Computed values

Task: estimate the r²SCAN+rVV10 result for Si3H8 adsorbed on dried amorphous SiO2, with strained, exposed Si and 1.4 free OH per nm² (1.45 nm² cell) (remark: not checked against measurements; one patch of a glass that a learned potential made; the slab has a lower form).
Answer: energy of molecular adsorption, with negative values meaning bound -0.57 eV

Q: What does optB88-vdW//r²SCAN+rVV10 give for isopropoxodimethylaluminium adsorbed on a full inhibitor layer of acetylacetone (enol) (bound by Hacac → C5H7O2* + ½ H2; 2.7 per nm²) on bare W(110) surface (1.48 nm² supercell) (remark: not checked against measurements)?
A: The energy of molecular adsorption, with negative values meaning bound is -0.70 eV.

Q: What does HSE06-D3(BJ)//r²SCAN+rVV10 give for RuO4 adsorbed on a full inhibitor layer of 2,2,6,6-tetramethyl-3,5-heptanedione (enol) (bound by Hthd + NH2* → C11H19O2* + NH3; 1.7 per nm²), less one molecule per cell, on a-Si$_{3}$N$_{4}$ with 4.3 NH$_{2}$/nm² and 4.3 NH/nm² (1.16 nm² supercell) (remark: not checked against measurements; one patch of a glass that a learned potential made; the reference layer relaxed to a lower form; the slab has a lower form)?
A: The energy of molecular adsorption, with negative values meaning bound is -0.72 eV.

Task: estimate the optB88-vdW//r²SCAN+rVV10 result for Mo(CO)6 adsorbed on a full inhibitor layer of aniline (bound by aniline + OH* → C6H6N* + H2O; 4.5 per nm²), less one molecule per cell, on non-crystalline Al$_{2}$O$_{3}$ with 7.2 surface OH groups per square nanometer (1.11 nm² supercell) (remark: not checked against measurements; one patch of a glass that a learned potential made; the slab has a lower form).
Answer: energy of molecular adsorption, with negative values meaning bound -0.62 eV

Q: What does optB88-vdW//r²SCAN+rVV10 give for (cyclopentadienyl)tris(dimethylamido)hafnium adsorbed on a full inhibitor layer of 1,2,4-triazole (bound by triazole → C2H3N3*; 3.8 per nm²) on bare Ru(0001) surface (1.57 nm² supercell) (remark: not checked against measurements)?
A: The energy of molecular adsorption, with negative values meaning bound is -1.09 eV.

Q: What does rev-vdW-DF2//r²SCAN+rVV10 give for tetrakis(dimethylamido)hafnium adsorbed on a full inhibitor layer of trimethoxy(propyl)silane (bound by Si(nPr)(OMe)3 + H* → SiC5H13O2* + CH4O; 1.8 per nm²), less one molecule per cell, on TiN(111), with a full layer of O in the places of the next N, and H on one O in three (1.62 nm² cell) (remark: not checked against measurements)?
A: The energy of molecular adsorption, with negative values meaning bound is -0.90 eV.

Task: estimate the rev-vdW-DF2//r²SCAN+rVV10 result for HfCl4 adsorbed on a full inhibitor layer of acetic acid (bound by AcOH + OH* → C2H3O2* + H2O; 6.7 per nm²) on non-crystalline HfO$_{2}$ with 6.7 surface OH groups per square nanometer (1.19 nm² supercell) (remark: not checked against measurements; one patch of a glass that a learned potential made).
Answer: energy of molecular adsorption, with negative values meaning bound -1.36 eV

Task: estimate the optB88-vdW//r²SCAN+rVV10 result for Mo(CO)6 adsorbed on a full inhibitor layer of trimethylamine (bound by NMe3 → C3H8N* + ½ H2; 3.3 per nm²), less one molecule per cell, on bare Mo(110) surface (1.54 nm² supercell) (remark: not checked against measurements).
Answer: energy of molecular adsorption, with negative values meaning bound -0.79 eV